First-principles data

[DFT (r2SCAN)] amorphous gallium-zinc oxide (1:5 Ga:Zn), Ga atom (neighbours O at 1.81, 1.83, 1.88 and 1.92 Å; nearest metal Zn at 3.16 Å; 4.95 Å from the defect) at an O vacancy (charge +1; the missing O was bonded to 1 Ga and 3 Zn; nearest metals Zn at 1.4 Å, Zn at 2.1 Å, Zn at 2.2 Å, Ga at 2.3 Å and Zn at 3.4 Å) (remark: not checked against measurements; a learned potential made the glass; this method's Ga and In couplings were 30 to 70% too small in two measured radicals; the isotropic part lacks core polarization; this form is never the stable one in HSE06): isotropic hyperfine coupling a_iso of gallium-69 = 45.6 MHz, smallest-magnitude ⁶⁹Ga A-tensor principal value = 43.1 MHz, ⁶⁹Ga HFC tensor principal value of intermediate magnitude = 43.2 MHz, largest-magnitude principal value of the ⁶⁹Ga hyperfine tensor = 50.4 MHz
[DFT (r2SCAN)] wurtzite-structure Al0.67Sc0.33N with 18.8% cation-site occupancy by germanium and 6.25% charge-compensating metal-site vacancies, relaxed lattice parameters and positions (zero stress), one Al20Sc16Ge9N48 SQS, no configurational averaging: longitudinal sound velocity v_33^D = 7.83 km s⁻¹
[r2SCAN+rVV10] monoclinic (P21/c) ZrO2 with La on 6.25% of the cation sites and Ta on 6.25% of the cation sites, stress-free, one quasi-random Zr28La2Ta2O64 cell: ECN(La) = 6.7, average bond distance of La to its bonded neighbors = 2.358 Å, ECN(Zr) = 6.7, average bond distance of Zr to its bonded neighbors = 2.145 Å, ECN(Ta) = 6.5, average bond distance of Ta to its bonded neighbors = 2.046 Å
[B2GP-PLYP-D3(BJ)//ωB97X-D3(BJ)] the gas-phase ion-pair formation e⁻ + GaH(NMe3) → GaH⁻ + NMe3⁺ + e⁻ (remark: not checked against measurements): thermodynamic threshold (T = 0 K) = 8.29 eV
[r2SCAN+rVV10] bare monoclinic ZrO2(-111), etch step *ZrF + HF(g) → *ZrF-F + H (on 1 O) (HF splitting its H-F bond; once the site has reacted with 1 HF), 1.33 nm² cell: bond length of the newly formed Zr–F bond in the product state = 2.26 Å
[rev-vdW-DF2//r2SCAN+rVV10] (111)-oriented bixbyite In2O3 with a clean surface, reaction In(Me2amd)3* + 3 H* (on O) → In vacancy holding 3 H + In(Me2amd)3(g) (Me2amd = N,N'-dimethylacetamidinate) at a top In atom (originally bonded to 5 O), periodic surface cell, 1.78 nm² in area (remark: not checked against measurements; a state may be metastable): etch product desorption energy = 2.61 eV
[PBEsol + non-self-consistent spin-orbit coupling on rescaled r2SCAN geometries] hexagonal Os [P6_3/mmc, hexagonal], unsupported Ø 1 nm nanowire with [0001] axial orientation, made, 24 atoms/cell (remark: functionals differ widely on its moments): density of states at the Fermi level = 1.34 states/(eV atom)
[r2SCAN-D4//ωB97X-D3(BJ)] gaseous CaCl, name: calcium monochloride (remark: not checked against measurements): vertical IE = 5.93 eV, adiabatic ionisation energy = 5.87 eV, vertical electron affinity EA_v = 0.98 eV, adiabatic electron affinity (AEA) = 1.02 eV, first VDE of the corresponding monoanion = 1.06 eV
[DFT-PBEsol] Co_6 cluster on uncovered β-Mo2N(001), lowest-energy geometry found, no chemical reaction with the support (remark: the same calculation in r2SCAN+rVV10 missed its lab check; rests on an intact structure that is metastable against reacting with the surface; the flat form isn't level): energy to remove one atom from the cluster as an isolated adatom = 0.48 eV, energy to split into supported clusters of 4 and 2 atoms = 0.40 eV, energy to split into supported clusters of 3 and 3 atoms = 0.18 eV
[r2SCAN+rVV10] bare copper(111), reaction RuO4 → RuO3* + O* at a full inhibitor layer of 1,3-dimethylimidazol-2-ylidene (bound by IMe → C5H7N2* + ½ H2; 3.4 per nm²), 1.48 nm² of surface per supercell (remark: the inhibitors move aside, over an unknown barrier): net Bader charge of the reacting Ru atom at the TS = 1.54 e, net Bader charge of the reacting O atom at the TS = -1.04 e
[r2SCAN+rVV10] polar orthorhombic (space group No. 29) HfO2 co-substituted with Y (6.25% of cation sites) and Ti (3.12% of cation sites) plus compensating O-site vacancies (1.56% of O sites), stress-free, one Hf29Y2TiO63 SQS, homogeneous ferroelectric reversal along the tetragonal-mediated path (remark: this method missed its lab check; the tetragonal structure is distorted; real films switch at far lower fields): homogeneous-switching coercive field from the path's steepest slope, forward = 14.0 MV/cm, backward intrinsic coercive field (maximum-slope estimate from the switching path) = 17.7 MV/cm
[ωB97M-V/C-PCM//B3LYP-D4] Ge–H bond cleavage by F⁻ in the germanium cluster model Ge(GeH3)(OH)2–H in aqueous solution, associative pathway, 3 additional explicit waters, etchant concentration 1 mol/L (remark: this method missed its lab check; ωB97M-V's barriers for Ge and SiGe are far above those from measured etch rates): ΔG‡(25 °C, largest rise from reactants or any earlier minimum) = 138.6 kJ mol⁻¹, log10 of the Eyring rate constant per bond (s⁻¹) at 25 °C and 1 M etchant = -11.5
[r2SCAN+rVV10//rev-vdW-DF2] reaction Si3H8* → SiH3SiH2* + SiH3* on Si-terminated C54-TiSi2(111) precovered with 8.8 Si per nm², slab area 1.36 × 10⁻¹⁴ cm² per cell (remark: the same calculation in rev-vdW-DF2 missed its lab check on clean surfaces' barriers): barrier height from the adsorbed reactant to the transition state = 0.87 eV, activation energy of the reverse reaction from the separately adsorbed products = 1.93 eV, E_TS − E(gas-phase reactant) = 0.40 eV
[transition-state theory on optB88-vdW//r2SCAN+rVV10] amorphous TiO2 with 4.1 OH per 100 Å² of surface, reaction Ru(tmm)(CO)3 → Ru(tmm)(CO)2* + CO (Ru(tmm)(CO)3 = tricarbonyl(trimethylenemethane)ruthenium) at a full inhibitor layer of pyridine (bound by pyridine + H* → C5H6N*; 1.4 per nm²), supercell area 1.46 nm², p_gas = 10 Pa (remark: not checked against measurements; an unconfirmed saddle; one patch of a glass that a learned potential made; the reference layer relaxed to a lower form; the separated products may be too high; with estimated vibrations): log10(net TOF / s⁻¹) at 150 °C, without competing reactions = -11.1, log10(net TOF / s⁻¹) at 250 °C, without competing reactions = -9.1, log10(net TOF / s⁻¹) at 350 °C, without competing reactions = -7.8
[rev-vdW-DF2] tricarbonyl(1,3-cyclohexadiene)ruthenium adsorbed on bare RuAl(110), adsorbed as the whole molecule, 1.00 per square nanometre: shortest bond from adsorbate C to surface Ru = 1.97 Å
[hybrid DFT (HSE06)] rutile SnO2, Mo_Sn: distance between Mo and its nearest neighbor O in the +2 charge state = 1.90 Å, off-centre displacement of the Mo atom at charge +2 = 0.00 Å, distance between Mo and its nearest neighbor O in the +1 charge state = 1.95 Å, off-centre displacement of the Mo atom at charge +1 = 0.00 Å, distance between Mo and its nearest neighbor O in the 0 charge state = 2.01 Å, off-centre displacement of the Mo atom at charge 0 = 0.00 Å